Calculated properties

According to HSE06@PBE, HfSn3S7Se (space group P3m1) has a theoretical energy band gap of 1.40 eV.
At the DFT-PBEsol level, Hf3TiN2 (space group Amm2) shows an average volume per atom of 14.3 Å3/atom.